First-principles data

compound & system & method & remark & result \\
\hline
aqueous cleavage of the Si-C bond of Si(OH)3-CH2OH (a cluster model of a low-k film, as made or after a plasma) by HF2⁻ & plus 3 explicit H2O, etchant conc. 1 M, proceeding associatively & r2SCAN-D4/SMD//B3LYP-D4 & this method missed its lab check & G(reactant complex) − G(separated reactants) at 25 °C 1.7 kJ mol⁻¹; Gibbs energy of activation Δ‡G for TS1 measured from the isolated reactants (formation of the Si-F bond, 25 °C) 39.5 kJ mol⁻¹; Gibbs energy of the addition intermediate at 25 °C measured from the isolated reactants 16.6 kJ mol⁻¹; ΔG‡(TS2) with respect to the separated reactants for Si–C scission with H transfer at 25 °C 121.8 kJ mol⁻¹; ΔG of the product complex vs. separated reactants (25 °C) -127.3 kJ mol⁻¹ \\
the aqueous cleavage of the Sn-O bond of Sn(OH)3-OSn(OH)3 (a cluster model of SnO2) by Cl⁻ & 3 further explicit waters, etchant at 1 mol/L, a path on which the metal first binds the new group & LC-ωPBE-D3(BJ)/SMD//B3LYP-D4 & this method missed its lab check; includes the metal's uptake of water; the metal may hold too few waters; forms with a further bridge, which can be much lower, were left out & G(reactant complex) − G(separated reactants) at 25 °C -78.3 kJ mol⁻¹; Gibbs energy of activation Δ‡G for TS1 measured from the isolated reactants (formation of the Sn-Cl bond, 25 °C) -53.5 kJ mol⁻¹; free energy at 25 °C of the intermediate with the bond unbroken and a new non-aqua ligand on the metal centre, relative to the isolated reactants -107.8 kJ mol⁻¹; free energy of the second transition state (Sn–O bond breaking) relative to the isolated reactants at 25 °C -61.3 kJ mol⁻¹; ΔG of the product complex vs. separated reactants (25 °C) -68.0 kJ mol⁻¹ \\
aqueous cleavage of the B-O bond of [B(OH)F2-OSiH3]⁻ (a cluster model of borosilicate glass) by water & 3 further explicit waters, in pure water, dissociative path & LC-ωPBE-D3(BJ)/SMD//B3LYP-D4 & this method missed its lab check & G(reactant complex) − G(separated reactants) at 25 °C 16.6 kJ mol⁻¹; ΔG(intermediate) vs. separated reactants (bond broken, site left vacant, 25 °C) 95.1 kJ mol⁻¹; ΔG of the product complex vs. separated reactants (25 °C) 27.1 kJ mol⁻¹ \\
the aqueous cleavage of the Ge-H bond of GeH(GeH3)2-H (a cluster model of germanium) by F⁻ with NH4⁺ & 3 further explicit waters, etchant at 1 mol/L, its parts already together, direct path with no adduct & ωB97M-V/SMD//B3LYP-D4 & this method missed its lab check & G(reactant complex) − G(separated reactants) at 25 °C 26.6 kJ mol⁻¹; ΔGTS relative to the free reactants at 25 °C (Ge–F formed, Ge–H broken, H transferred) 149.2 kJ mol⁻¹; ΔG of the product complex vs. separated reactants (25 °C) 44.4 kJ mol⁻¹ \\